Computed values

## hexagonal BaTiO$_3$, H dopant on an O site (site 1 of 2), 1 in 18
PBEsol results
remark: doubtful
M$_{tot}$ per cell: 0.260 Bohr magnetons
maximum site-projected spin moment: 0.051 Bohr magnetons